DFT results

RPBE predicts that the bcc-Mo(110)/B1-TiN(001)/bcc-Mo(110) trilayer with 6 atomic layers of TiN (listed from the bottom up, matched at 7:5:7 surface cells, strained by up to 2.6%, each crystal's close-packed rows turned from the last one's by 9° then 9°) (remark: the same calculation in r2SCAN missed its lab check; an idealized interface) has a work of adhesion between the TiN and the upper Mo of 2.05 J m⁻².

RPBE gives the C40 TaSi2(0001) / 4 atomic planes of hcp Ru(0001) / C40 TaSi2(0001) junction (listed from the bottom up, matched at 1:3:1 surface cells, strained by up to 1.3%, close-packed rows parallel) (remark: the same calculation in r2SCAN missed its lab check; an idealized interface; a lower structure may exist) an adhesion work at the Ru/top TaSi$_2$ interface of 4.45 J m⁻².

DFT-r2SCAN gives the Al-terminated θ-CuAl2(110) / MnP-type NiSi(010) junction (listed from the bottom up, matched at 4:3 surface cells, strained by up to 2.5%, each crystal's close-packed rows turned from the last one's by 13°) (remark: this method missed its lab check; an idealized interface) a work of adhesion (WoA) at the bottom CuAl$_2$/top NiSi interface of 2.31 J m⁻².

RPBE gives the Cu(001)/Rh(001) interface between fcc Cu and fcc Rh (listed from the bottom up, coherent, strained by up to 3.1%, close-packed rows parallel) (remark: the same calculation in r2SCAN missed its lab check; an idealized interface) a W$_{ad}$ of the Cu/Rh interface with Cu below of 3.27 J m⁻².

DFT-PBEsol gives the CsCl-type NiAl(110) / CsCl-type IrAl(110) junction (listed from the bottom up, strained by up to 2.3%, close-packed rows parallel) (remark: the same calculation in r2SCAN missed its lab check; an idealized interface) a work of adhesion (WoA) at the bottom NiAl/top IrAl interface of 3.91 J m⁻².

DFT-r2SCAN predicts that the bcc Mo(110) / Mo-terminated A15 Mo3Si(001) junction (listed from the bottom up, matched at 20:6 surface cells, strained by up to 2%, each crystal's close-packed rows turned from the last one's by 10°) (remark: this method missed its lab check; an idealized interface) has a work of adhesion between the lower Mo and the upper Mo$_3$Si of 4.72 J m⁻².

DFT-PBEsol predicts that the Ru(0001)/ScAl(110) junction between hcp Ru and CsCl-type ScAl (listed from the bottom up, matched at 10:4 surface cells, strained by up to 0.9%, each crystal's close-packed rows turned from the last one's by 6°) (remark: the same calculation in r2SCAN missed its lab check; an idealized interface) has a work of adhesion between the lower Ru and the upper ScAl of 4.32 J m⁻².

DFT-r2SCAN predicts that the coincidence interface of IrAl(110) with Ta-terminated WC-type TaN(0001) (matched at 9:16 surface cells, rotated by 5.9°, TaN strained by -0.4% and -4.2%) (remark: this method missed its lab check; an idealized interface; the partner is strained, as a thick film wouldn't be; its electronic or magnetic state is unsure) has a work of adhesion, W$_{ad}$ of 4.76 J m⁻².